Relaxed structures from a DFT study of Pd on Zr's site in HfZrO4 (P21)

They can include metastable forms and reference structures, such as a clean host or a free molecule. Learned potentials proposed many of the starting structures, and made any amorphous part.

A periodic cell (Hf32O128PdZr31, charge -2), relaxed in r2SCAN:
192
Lattice="10.1016 -10.1551 -0.0009 -10.1016 -10.1551 0.0009 -10.097 0 -10.5312" pbc="T T T"
Hf -13.956 -15.243 -10.36
Hf -19.042 -10.196 -10.366
Hf -13.997 -10.143 -10.351
Hf -8.926 -10.117 -10.361
Hf -3.855 -10.146 -10.355
Hf -8.974 -15.219 -10.327
Hf -13.977 -5.062 -10.349
Hf -8.914 -5.024 -10.345
O -8.019 -2.083 -10.03
O -2.891 -11.981 -9.863
O -2.92 -6.932 -9.883
O -7.901 -16.984 -9.822
O -12.952 -11.935 -9.837
O -7.891 -11.906 -9.842
O -12.957 -6.871 -9.826
O -7.903 -6.873 -9.844
O -10.518 -16.326 -9.353
O -10.175 -18.964 -9.317
O -5.248 -13.956 -9.34
O -10.271 -13.86 -9.324
O -15.408 -8.899 -9.293
O -5.244 -8.883 -9.335
O -10.299 -8.84 -9.328
O -10.302 -3.768 -9.317
O -5.231 -3.817 -9.344
O -15.349 -11.453 -9.153
O -0.293 -11.39 -9.206
O -5.222 -16.496 -9.128
O -10.285 -11.358 -9.138
O -5.228 -11.412 -9.113
O -10.282 -6.306 -9.127
O -5.248 -6.337 -9.126
O -12.986 -14.534 -8.614
O -7.948 -14.465 -8.62
O -2.885 -14.515 -8.605
O -13.011 -9.431 -8.611
O -7.945 -9.427 -8.605
O -2.854 -9.442 -8.615
O -7.954 -4.399 -8.582
O -8.083 -0.154 -8.514
Pd -8.701 -17.938 -8.194
Zr -13.954 -12.707 -8.068
Zr -3.847 -12.673 -8.059
Zr -8.927 -12.632 -8.071
Zr -8.91 -7.57 -8.074
Zr -3.857 -7.602 -8.081
Zr -8.859 -2.405 -8.132
Zr -13.981 -7.596 -8.041
Zr -11.228 -15.249 -7.741
Zr -6.289 -15.241 -7.741
Zr -16.355 -10.234 -7.706
Zr -11.288 -10.105 -7.733
Zr -6.228 -10.131 -7.735
Zr -1.088 -10.043 -7.735
Zr -11.25 -5.01 -7.737
Zr -6.236 -5.048 -7.723
O -7.19 -17.065 -7.184
O -7.203 -11.959 -7.191
O -12.262 -11.946 -7.202
O -2.143 -11.943 -7.204
O -12.26 -6.878 -7.19
O -7.196 -6.913 -7.191
O -2.169 -6.913 -7.209
O -7.083 -2.053 -7.197
O -4.879 -13.956 -6.685
O -9.904 -13.889 -6.677
O -4.855 -8.877 -6.671
O -9.916 -8.838 -6.672
O -4.846 -3.807 -6.659
O -9.88 -3.736 -6.676
O -14.949 -8.87 -6.647
O 0.276 -8.786 -6.637
O -4.862 -16.486 -6.465
O -14.951 -11.41 -6.463
O -9.914 -11.366 -6.474
O -4.846 -11.408 -6.462
O 0.212 -11.355 -6.491
O -9.899 -6.298 -6.478
O -4.846 -6.338 -6.46
O 0.027 -6.182 -6.326
O -7.254 -14.475 -5.966
O -2.191 -14.451 -5.977
O 2.895 -9.467 -5.96
O -12.299 -9.385 -5.963
O -7.245 -9.398 -5.958
O -2.158 -9.402 -5.976
O -2.223 -4.273 -5.978
O -7.202 -4.404 -5.911
Hf -6.244 -17.771 -5.465
Hf -11.28 -12.671 -5.453
Hf -6.222 -12.679 -5.451
Hf -1.151 -12.644 -5.472
Hf -11.271 -7.578 -5.448
Hf -6.216 -7.592 -5.434
Hf -1.144 -7.573 -5.44
Hf -6.211 -2.561 -5.408
Hf -8.941 -15.208 -5.097
Hf -3.876 -15.209 -5.118
Hf -13.986 -10.126 -5.097
Hf -8.926 -10.128 -5.097
Hf -3.853 -10.133 -5.112
Hf 1.169 -10.095 -5.108
Hf -3.857 -5.062 -5.102
Hf -8.927 -5.042 -5.104
O -2.845 -17.006 -4.572
O 2.199 -11.953 -4.59
O -7.904 -11.936 -4.583
O -2.838 -11.93 -4.577
O -7.902 -6.868 -4.564
O 2.191 -6.872 -4.568
O -2.838 -6.85 -4.557
O -2.849 -1.771 -4.567
O -5.238 -13.938 -4.085
O -0.197 -13.923 -4.074
O -10.291 -8.851 -4.072
O -5.238 -8.866 -4.068
O 4.852 -8.866 -4.054
O -0.2 -3.776 -4.067
O -0.203 -8.85 -4.048
O -5.228 -3.805 -4.048
O -5.225 -16.484 -3.879
O -0.189 -16.467 -3.895
O -10.282 -11.393 -3.875
O -5.224 -11.396 -3.871
O -0.175 -11.384 -3.881
O 4.875 -11.408 -3.857
O -5.233 -6.335 -3.852
O -0.16 -6.323 -3.792
O -2.892 -14.506 -3.359
O -2.891 -19.573 -3.345
O -7.944 -14.502 -3.33
O 2.151 -14.509 -3.335
O -7.943 -9.447 -3.323
O -2.896 -9.429 -3.346
O 2.156 -9.44 -3.343
O -2.882 -4.352 -3.338
Zr -3.867 -17.737 -2.802
Zr -8.918 -12.661 -2.81
Zr -3.86 -12.665 -2.813
Zr 1.184 -12.657 -2.812
Zr -8.923 -7.578 -2.807
Zr -3.87 -7.588 -2.796
Zr 1.192 -7.587 -2.782
Zr -3.862 -2.517 -2.794
Zr -6.23 -15.222 -2.491
Zr -1.175 -15.192 -2.481
Zr -11.282 -10.116 -2.469
Zr -6.227 -10.137 -2.463
Zr -1.182 -10.118 -2.469
Zr 3.874 -10.126 -2.465
Zr -1.174 -5.049 -2.456
Zr -6.244 -5.062 -2.448
O -7.177 -11.986 -1.968
O -2.149 -17.03 -1.928
O -2.151 -11.963 -1.939
O 2.896 -11.976 -1.933
O -7.196 -6.926 -1.912
O -2.161 -6.895 -1.915
O 2.916 -6.918 -1.938
O -2.157 -1.813 -1.931
O -4.865 -13.95 -1.428
O 0.168 -13.927 -1.406
O -9.929 -8.851 -1.412
O -4.879 -8.867 -1.385
O 0.174 -8.858 -1.393
O 5.246 -8.869 -1.402
O -4.872 -3.793 -1.403
O 0.187 -3.78 -1.401
O 0.244 -16.471 -1.278
O -4.853 -16.484 -1.216
O -9.907 -11.397 -1.24
O -4.843 -11.408 -1.213
O 0.2 -11.389 -1.208
O 5.238 -11.406 -1.195
O -4.858 -6.33 -1.188
O 0.2 -6.317 -1.171
O -2.21 -14.458 -0.713
O 2.836 -14.484 -0.703
O -2.215 -9.402 -0.697
O 2.85 -9.392 -0.705
O 7.926 -9.425 -0.687
O 2.895 -4.409 -0.712
O -2.201 -4.331 -0.693
O -7.255 -9.43 -0.629
Hf -1.141 -17.715 -0.175
Hf -6.214 -12.733 -0.204
Hf -1.174 -12.661 -0.177
Hf 3.871 -12.689 -0.164
Hf -1.18 -7.583 -0.162
Hf 3.886 -7.594 -0.169
Hf -1.181 -2.515 -0.17
Hf -6.236 -7.599 -0.139

A periodic cell (Hf32O128PdZr31), relaxed in r2SCAN:
192
Lattice="10.1016 -10.1551 -0.0009 -10.1016 -10.1551 0.0009 -10.097 0 -10.5312" pbc="T T T"
Hf -13.97 -15.222 -10.351
Hf -19.004 -10.188 -10.419
Hf -13.961 -10.165 -10.359
Hf -3.872 -10.156 -10.36
Hf -8.924 -10.146 -10.363
Hf -13.982 -5.07 -10.358
Hf -8.926 -5.067 -10.353
Hf -8.946 -15.236 -10.333
O -7.925 -17.113 -9.866
O -12.942 -11.957 -9.833
O -2.853 -11.953 -9.828
O -7.898 -11.939 -9.838
O -12.954 -6.872 -9.826
O -7.891 -6.865 -9.823
O -2.826 -6.854 -9.828
O -7.89 -1.8 -9.837
O -10.234 -19.019 -9.36
O -10.31 -13.965 -9.335
O -5.251 -13.965 -9.331
O -15.344 -8.897 -9.327
O -10.29 -8.873 -9.333
O -5.24 -8.885 -9.336
O -10.297 -3.789 -9.324
O -5.244 -3.808 -9.334
O -5.243 -16.507 -9.148
O -15.31 -11.439 -9.122
O -10.284 -11.413 -9.133
O -5.226 -11.421 -9.122
O -0.185 -11.397 -9.15
O -10.284 -6.333 -9.11
O -5.226 -6.344 -9.128
O -10.214 -16.499 -9.048
O -7.935 -19.736 -8.583
O -12.99 -14.535 -8.6
O -7.946 -14.496 -8.625
O -2.896 -14.527 -8.607
O -12.988 -9.436 -8.612
O -7.94 -9.442 -8.609
O -2.869 -9.429 -8.624
O -7.949 -4.359 -8.598
Pd -8.852 -17.99 -8.317
Zr -13.94 -12.714 -8.055
Zr -8.924 -12.667 -8.066
Zr -3.87 -12.695 -8.055
Zr -13.973 -7.602 -8.066
Zr -8.916 -7.598 -8.062
Zr -3.868 -7.599 -8.06
Zr -8.918 -2.509 -8.066
Zr -6.292 -15.256 -7.749
Zr -11.253 -15.247 -7.691
Zr -16.272 -10.179 -7.71
Zr -11.278 -10.13 -7.73
Zr -6.232 -10.144 -7.733
Zr -1.17 -10.118 -7.733
Zr -11.286 -5.053 -7.724
Zr -6.238 -5.067 -7.732
O -7.302 -17.116 -7.259
O -12.256 -11.956 -7.188
O -7.211 -11.976 -7.192
O -2.15 -11.978 -7.196
O -12.278 -6.89 -7.179
O -7.209 -6.907 -7.183
O -2.196 -6.905 -7.179
O -7.194 -1.853 -7.188
O 0.222 -8.78 -6.763
O -4.888 -13.98 -6.682
O -9.918 -13.911 -6.674
O -14.95 -8.891 -6.668
O -9.919 -8.861 -6.668
O -4.854 -8.885 -6.669
O -9.92 -3.779 -6.664
O -4.886 -3.805 -6.671
O -4.93 -16.517 -6.477
O -14.943 -11.429 -6.451
O -9.902 -11.391 -6.467
O -4.85 -11.426 -6.463
O 0.199 -11.377 -6.473
O -9.914 -6.325 -6.456
O -4.863 -6.338 -6.456
O 0.01 -6.202 -6.286
O -7.267 -14.495 -5.973
O -2.215 -14.475 -5.966
O 2.884 -9.453 -5.964
O -12.298 -9.402 -5.961
O -7.245 -9.407 -5.966
O -2.162 -9.431 -5.975
O -7.255 -4.34 -5.957
O -2.241 -4.269 -5.972
Hf -6.286 -17.792 -5.467
Hf -11.274 -12.676 -5.439
Hf -6.229 -12.701 -5.449
Hf -1.17 -12.674 -5.442
Hf -11.279 -7.604 -5.433
Hf -6.222 -7.609 -5.431
Hf -1.168 -7.587 -5.427
Hf -6.226 -2.541 -5.429
Hf -8.945 -15.225 -5.083
Hf -3.902 -15.236 -5.111
Hf -3.863 -10.15 -5.103
Hf -13.975 -10.142 -5.086
Hf -8.923 -10.143 -5.096
Hf 1.196 -10.14 -5.107
Hf -8.931 -5.068 -5.09
Hf -3.878 -5.062 -5.096
O -2.862 -17.023 -4.575
O 2.198 -11.95 -4.569
O -7.894 -11.946 -4.567
O -2.843 -11.944 -4.566
O -7.9 -6.87 -4.559
O 2.186 -6.875 -4.567
O -2.844 -6.845 -4.553
O -2.841 -1.774 -4.55
O -5.247 -13.952 -4.074
O -0.203 -13.951 -4.066
O -10.294 -8.872 -4.069
O -5.236 -8.879 -4.071
O -0.172 -8.877 -4.101
O 4.844 -8.868 -4.075
O -5.248 -3.799 -4.061
O -0.208 -3.795 -4.062
O -5.245 -16.489 -3.868
O -0.183 -16.492 -3.854
O -10.275 -11.411 -3.862
O -5.221 -11.418 -3.867
O -0.176 -11.413 -3.87
O 4.871 -11.415 -3.858
O -5.24 -6.341 -3.856
O -0.166 -6.349 -3.766
O -2.905 -14.53 -3.354
O -2.88 -9.433 -3.357
O -2.898 -19.586 -3.336
O -7.94 -14.514 -3.325
O 2.152 -14.522 -3.337
O 2.165 -9.451 -3.346
O -7.936 -9.435 -3.341
O -2.899 -4.363 -3.333
Zr -3.889 -17.746 -2.809
Zr -8.915 -12.688 -2.805
Zr -3.862 -12.687 -2.804
Zr 1.18 -12.677 -2.797
Zr -8.917 -7.6 -2.797
Zr -3.86 -7.596 -2.805
Zr 1.191 -7.607 -2.779
Zr -3.867 -2.526 -2.794
Zr -6.235 -15.219 -2.468
Zr -1.193 -15.214 -2.471
Zr -6.224 -10.151 -2.48
Zr -11.289 -10.141 -2.48
Zr -1.179 -10.144 -2.48
Zr 3.87 -10.145 -2.466
Zr -6.24 -5.065 -2.46
Zr -1.185 -5.063 -2.455
O -2.165 -17.063 -1.929
O -7.209 -11.979 -1.92
O -2.152 -11.984 -1.931
O 2.895 -11.994 -1.923
O -7.214 -6.905 -1.899
O -2.165 -6.904 -1.906
O 2.898 -6.9 -1.917
O -2.161 -1.818 -1.917
O -4.87 -13.955 -1.406
O 0.183 -13.958 -1.4
O -9.916 -8.884 -1.421
O -4.863 -8.88 -1.405
O 0.173 -8.881 -1.412
O 5.239 -8.88 -1.404
O -4.88 -3.802 -1.401
O 0.18 -3.8 -1.395
O -4.851 -16.494 -1.195
O 0.173 -16.489 -1.18
O -9.906 -11.426 -1.214
O -4.849 -11.419 -1.202
O 0.198 -11.415 -1.204
O 5.242 -11.42 -1.192
O -4.846 -6.34 -1.208
O 0.191 -6.342 -1.162
O -2.207 -14.483 -0.709
O 2.844 -14.515 -0.682
O -7.232 -9.428 -0.7
O -2.2 -9.419 -0.703
O 2.845 -9.402 -0.705
O 7.925 -9.41 -0.682
O -2.21 -4.325 -0.688
O 2.851 -4.332 -0.69
Hf -1.187 -17.753 -0.186
Hf -6.209 -12.698 -0.173
Hf -1.17 -12.689 -0.174
Hf 3.872 -12.697 -0.162
Hf -6.182 -7.633 -0.183
Hf -1.179 -7.611 -0.163
Hf 3.879 -7.608 -0.167
Hf -1.182 -2.532 -0.166

A periodic cell (Hf32O128PdZr31, charge +2), relaxed in r2SCAN with forces of up to 0.10 eV/Å left:
192
Lattice="10.1016 -10.1551 -0.0009 -10.1016 -10.1551 0.0009 -10.097 0 -10.5312" pbc="T T T"
Hf -14.005 -15.199 -10.353
Hf -8.838 -15.195 -10.389
Hf -19.04 -10.154 -10.415
Hf -8.921 -10.174 -10.354
Hf -13.974 -5.077 -10.354
Hf -13.973 -10.154 -10.349
Hf -3.916 -10.178 -10.338
Hf -8.933 -5.063 -10.346
O -7.966 -17.058 -9.754
O -7.896 -11.953 -9.818
O -2.862 -11.955 -9.823
O -12.948 -11.94 -9.815
O -12.958 -6.884 -9.825
O -7.886 -6.854 -9.81
O -7.924 -1.787 -9.847
O -2.703 -6.749 -9.742
O -10.234 -18.864 -9.308
O -10.334 -14.162 -9.326
O -5.237 -13.961 -9.328
O -15.363 -8.884 -9.31
O -10.302 -8.912 -9.332
O -5.233 -8.872 -9.309
O -10.304 -3.773 -9.313
O -5.273 -3.793 -9.321
O -0.202 -11.346 -9.152
O -5.242 -16.501 -9.136
O -10.284 -11.505 -9.108
O -15.345 -11.415 -9.123
O -5.226 -11.418 -9.109
O -10.284 -6.343 -9.11
O -5.19 -6.342 -9.113
O -2.83 -9.377 -8.655
O -7.943 -19.75 -8.632
O -13.043 -14.461 -8.608
O -7.893 -14.472 -8.648
O -2.889 -14.532 -8.602
O -13.003 -9.451 -8.597
O -7.939 -9.441 -8.604
O -7.956 -4.349 -8.594
Pd -8.757 -18.031 -8.163
Zr -13.968 -7.608 -8.053
Zr -8.921 -7.609 -8.054
Zr -8.924 -2.5 -8.065
Zr -13.997 -12.654 -8.047
Zr -8.899 -12.712 -8.032
Zr -3.851 -12.701 -8.041
Zr -3.867 -7.598 -8.04
O -9.697 -16.389 -7.705
Zr -6.246 -15.248 -7.747
Zr -16.288 -10.153 -7.691
Zr -11.284 -10.161 -7.734
Zr -6.238 -10.138 -7.718
Zr -1.156 -10.111 -7.731
Zr -11.28 -5.06 -7.709
Zr -6.255 -5.064 -7.723
Zr -11.448 -15.133 -7.632
O -7.192 -17.203 -7.222
O -12.262 -11.997 -7.172
O -7.223 -11.962 -7.17
O -2.153 -11.947 -7.185
O -12.278 -6.896 -7.171
O -7.215 -6.909 -7.17
O -7.201 -1.852 -7.185
O -2.157 -6.869 -7.145
O -4.887 -13.976 -6.675
O -9.921 -8.878 -6.675
O -4.841 -8.887 -6.658
O 0.266 -8.82 -6.692
O -9.917 -3.782 -6.651
O -4.886 -3.805 -6.657
O -9.948 -13.938 -6.637
O -14.938 -8.892 -6.642
O -4.919 -16.507 -6.457
O -14.957 -11.422 -6.456
O -9.905 -11.403 -6.455
O -4.856 -11.426 -6.452
O 0.194 -11.384 -6.467
O -9.924 -6.336 -6.417
O -4.861 -6.345 -6.447
O 0.109 -6.282 -6.282
O -7.267 -14.478 -5.989
O -2.222 -14.459 -5.968
O -12.291 -9.425 -5.965
O -7.24 -9.403 -5.96
O -2.173 -9.415 -5.97
O 2.882 -9.463 -5.948
O -7.258 -4.352 -5.942
O -2.25 -4.285 -5.931
Hf -6.262 -17.793 -5.427
Hf -11.259 -12.652 -5.413
Hf -6.216 -12.69 -5.429
Hf -1.167 -12.681 -5.429
Hf -1.247 -7.661 -5.373
Hf -11.289 -7.626 -5.423
Hf -6.229 -7.614 -5.421
Hf -6.243 -2.539 -5.429
Hf -3.888 -15.235 -5.097
Hf -3.883 -10.163 -5.079
Hf 1.192 -10.152 -5.083
Hf -13.979 -10.148 -5.086
Hf -8.918 -10.145 -5.107
Hf -8.934 -5.075 -5.058
Hf -3.927 -5.071 -5.068
Hf -8.876 -15.149 -5.006
O -2.861 -17.026 -4.569
O -7.894 -11.953 -4.552
O 2.195 -11.949 -4.553
O 2.2 -6.829 -4.552
O -2.839 -11.939 -4.545
O -7.892 -6.88 -4.523
O -2.88 -6.87 -4.546
O -2.835 -1.768 -4.54
O -5.247 -13.958 -4.064
O -10.292 -8.89 -4.082
O -5.243 -8.884 -4.053
O -0.191 -8.886 -4.07
O 4.844 -8.881 -4.056
O -5.262 -3.801 -4.053
O -0.214 -13.964 -4.044
O -0.2 -3.779 -4.031
O -5.245 -16.494 -3.853
O -10.267 -11.416 -3.87
O -5.219 -11.418 -3.855
O -0.177 -11.418 -3.854
O 4.867 -11.421 -3.858
O -0.191 -6.331 -3.873
O -0.159 -16.51 -3.762
O -5.252 -6.346 -3.836
O -2.902 -19.584 -3.352
O -2.877 -9.424 -3.353
O -7.927 -14.49 -3.314
O -2.899 -14.535 -3.336
O 2.162 -14.506 -3.328
O -7.936 -9.431 -3.343
O 2.167 -9.419 -3.344
O -2.911 -4.377 -3.336
Zr -3.92 -17.765 -2.817
Zr -8.922 -12.664 -2.766
Zr -3.856 -12.693 -2.788
Zr 1.177 -12.681 -2.786
Zr -8.905 -7.642 -2.775
Zr -3.87 -7.607 -2.771
Zr 1.174 -7.599 -2.79
Zr -3.875 -2.532 -2.793
Zr -11.31 -10.185 -2.528
Zr -6.224 -10.151 -2.465
Zr 3.859 -10.149 -2.462
Zr -6.23 -5.051 -2.465
Zr -1.193 -5.06 -2.452
Zr -6.224 -15.227 -2.442
Zr -1.205 -15.225 -2.426
Zr -1.183 -10.158 -2.45
O -2.204 -17.082 -1.935
O -7.215 -11.957 -1.907
O -2.153 -11.992 -1.899
O 2.885 -11.972 -1.906
O -2.162 -6.901 -1.914
O 2.891 -6.906 -1.911
O -2.154 -1.857 -1.933
O -7.301 -6.819 -1.808
O -4.884 -13.954 -1.39
O 0.199 -13.979 -1.385
O -9.971 -8.911 -1.438
O -4.899 -8.868 -1.381
O 0.175 -8.889 -1.406
O 5.226 -8.888 -1.39
O -4.875 -3.802 -1.395
O 0.18 -3.805 -1.386
O -4.852 -16.5 -1.173
O -9.917 -11.427 -1.213
O -4.857 -11.413 -1.192
O 0.182 -11.435 -1.179
O 5.244 -11.422 -1.192
O -4.876 -6.344 -1.194
O 0.192 -6.342 -1.191
O 0.064 -16.505 -0.941
O -2.248 -14.455 -0.712
O 2.859 -14.45 -0.705
O 7.869 -9.485 -0.729
O -7.287 -9.371 -0.716
O -2.222 -9.401 -0.706
O 2.842 -9.412 -0.687
O -2.206 -4.332 -0.691
O 2.839 -4.326 -0.692
Hf -1.326 -17.888 -0.265
Hf -6.238 -12.684 -0.16
Hf -6.216 -7.618 -0.15
Hf -1.177 -7.619 -0.162
Hf 3.862 -7.618 -0.159
Hf -1.191 -2.534 -0.165
Hf -1.185 -12.725 -0.147
Hf 3.887 -12.674 -0.148

A periodic cell (Hf32O128PdZr31, charge -4), relaxed in r2SCAN:
192
Lattice="10.1016 -10.1551 -0.0009 -10.1016 -10.1551 0.0009 -10.097 0 -10.5312" pbc="T T T"
Hf -13.961 -10.158 -10.367
Hf -8.916 -10.105 -10.364
Hf -3.856 -10.143 -10.35
Hf -13.939 -15.24 -10.342
Hf -8.943 -15.16 -10.327
Hf -19.062 -10.152 -10.305
Hf -13.969 -5.08 -10.346
Hf -8.899 -5.041 -10.342
O -7.968 -1.998 -9.955
O -2.875 -11.967 -9.863
O -2.879 -6.916 -9.853
O -7.599 -16.572 -9.843
O -12.947 -11.959 -9.834
O -7.883 -11.866 -9.846
O -12.9 -6.861 -9.812
O -7.885 -6.868 -9.827
O -5.219 -13.949 -9.389
O -0.374 -8.985 -9.377
O -10.382 -16.373 -9.299
O -10.288 -13.854 -9.315
O -15.27 -8.915 -9.328
O -5.26 -8.876 -9.339
O -10.282 -8.835 -9.313
O -10.284 -3.804 -9.328
O -5.223 -3.813 -9.338
O -0.255 -11.471 -9.168
O -5.117 -16.503 -9.065
O -15.341 -11.443 -9.148
O -5.237 -11.415 -9.114
O -10.285 -11.348 -9.141
O -10.252 -6.316 -9.114
O -5.226 -6.339 -9.116
Pd -8.062 -18.269 -8.697
O -12.973 -14.538 -8.599
O -2.862 -14.503 -8.603
O -7.922 -14.326 -8.624
O -12.958 -9.453 -8.612
O -2.932 -9.478 -8.586
O -7.941 -9.415 -8.599
O -7.937 -4.396 -8.581
O 1.93 -10.174 -8.412
Zr -13.949 -12.698 -8.062
Zr -3.858 -12.681 -8.067
Zr -8.925 -12.606 -8.06
Zr -8.898 -7.574 -8.056
Zr -3.847 -7.622 -8.065
Zr -8.878 -2.447 -8.1
Zr -13.933 -7.607 -8.027
Zr -6.322 -15.277 -7.765
Zr -11.198 -15.28 -7.747
Zr -16.36 -10.183 -7.726
Zr -11.271 -10.106 -7.718
Zr -6.225 -10.122 -7.733
Zr -1.102 -10.064 -7.728
Zr -11.25 -5.031 -7.738
Zr -6.218 -5.049 -7.723
O -2.153 -11.981 -7.193
O -12.254 -11.946 -7.197
O -7.217 -11.905 -7.17
O -12.206 -6.892 -7.188
O -7.186 -6.901 -7.185
O -2.169 -6.914 -7.202
O -7.095 -1.997 -7.206
O -7.184 -16.891 -7.033
O -4.885 -13.954 -6.696
O -9.909 -13.896 -6.686
O -14.959 -8.865 -6.656
O -4.89 -8.863 -6.662
O -9.903 -8.845 -6.655
O -9.884 -3.774 -6.679
O -4.844 -3.8 -6.663
O -14.939 -11.401 -6.469
O -9.914 -11.371 -6.454
O -4.846 -11.402 -6.466
O 0.215 -11.419 -6.479
O 0.145 -8.897 -6.525
O -9.875 -6.312 -6.463
O -4.765 -16.501 -6.442
O -4.842 -6.331 -6.45
O 0.033 -6.202 -6.317
O -2.18 -14.477 -5.968
O -7.27 -14.404 -5.959
O -12.304 -9.369 -5.964
O -7.255 -9.379 -5.951
O -2.252 -9.386 -5.984
O -2.22 -4.278 -5.971
O 2.899 -9.452 -5.938
O -7.205 -4.383 -5.929
Hf -6.237 -17.742 -5.477
Hf -6.222 -12.677 -5.456
Hf -1.159 -12.665 -5.463
Hf -11.276 -12.685 -5.447
Hf -11.255 -7.578 -5.431
Hf -6.211 -7.588 -5.425
Hf -1.132 -7.607 -5.446
Hf -6.207 -2.542 -5.423
Hf -8.915 -15.23 -5.108
Hf -3.873 -15.21 -5.114
Hf -13.987 -10.119 -5.097
Hf -8.92 -10.129 -5.08
Hf -3.873 -10.137 -5.1
Hf 1.145 -10.085 -5.128
Hf -3.846 -5.067 -5.092
Hf -8.915 -5.043 -5.098
O -2.817 -17.002 -4.55
O 2.202 -11.971 -4.593
O -7.894 -11.92 -4.566
O -2.838 -11.938 -4.571
O -7.895 -6.862 -4.562
O -2.848 -1.774 -4.572
O -2.84 -6.852 -4.546
O 2.21 -6.858 -4.515
O -5.231 -13.939 -4.081
O -0.183 -13.929 -4.078
O -10.288 -8.853 -4.058
O -5.243 -8.863 -4.063
O -5.225 -3.8 -4.058
O -0.181 -3.786 -4.073
O 4.875 -8.86 -4.046
O -0.216 -8.846 -3.99
O -5.205 -16.477 -3.858
O -0.174 -16.467 -3.881
O -10.283 -11.399 -3.865
O -5.223 -11.41 -3.864
O -0.173 -11.389 -3.876
O 4.874 -11.401 -3.867
O -5.23 -6.333 -3.845
O -0.151 -6.326 -3.78
O -2.878 -19.577 -3.36
O -7.931 -14.501 -3.323
O -2.876 -14.503 -3.346
O 2.164 -14.519 -3.346
O -7.944 -9.448 -3.321
O -2.898 -9.442 -3.332
O 2.155 -9.428 -3.347
O -2.87 -4.347 -3.336
Zr -3.84 -17.744 -2.788
Zr -8.913 -12.661 -2.803
Zr -3.857 -12.668 -2.808
Zr 1.205 -12.656 -2.815
Zr -8.913 -7.575 -2.792
Zr -3.866 -7.589 -2.785
Zr 1.2 -7.584 -2.773
Zr -3.864 -2.512 -2.8
Zr -6.221 -15.212 -2.479
Zr -1.169 -15.202 -2.47
Zr -6.225 -10.145 -2.461
Zr -1.17 -10.112 -2.465
Zr 3.875 -10.103 -2.479
Zr -1.167 -5.052 -2.457
Zr -11.279 -10.117 -2.448
Zr -6.236 -5.071 -2.431
O -7.167 -12.024 -1.964
O -2.126 -17.029 -1.914
O -2.152 -11.959 -1.931
O 2.895 -11.921 -1.948
O -7.178 -6.967 -1.921
O -2.152 -6.897 -1.909
O 2.921 -6.893 -1.914
O -2.152 -1.825 -1.931
O -4.852 -13.954 -1.418
O 0.156 -13.909 -1.421
O -4.85 -8.886 -1.405
O 0.193 -8.858 -1.375
O 5.235 -8.855 -1.403
O -9.917 -8.84 -1.399
O -4.862 -3.793 -1.424
O 0.198 -3.783 -1.4
O 0.281 -16.457 -1.254
O -4.832 -16.481 -1.2
O -9.913 -11.391 -1.223
O -4.831 -11.42 -1.213
O 0.207 -11.384 -1.207
O 5.244 -11.399 -1.205
O -4.853 -6.331 -1.171
O 0.211 -6.317 -1.164
O 2.806 -14.362 -0.781
O -2.194 -14.466 -0.7
O -7.208 -9.534 -0.672
O -2.184 -9.399 -0.691
O 2.851 -9.368 -0.709
O 7.864 -9.411 -0.746
O 2.897 -4.385 -0.693
O -2.19 -4.338 -0.69
Hf -6.211 -12.71 -0.188
Hf -1.163 -12.658 -0.178
Hf 3.873 -12.67 -0.178
Hf -1.156 -7.586 -0.156
Hf 3.9 -7.585 -0.168
Hf -1.169 -2.522 -0.164
Hf -1.101 -17.725 -0.123
Hf -6.259 -7.676 -0.106
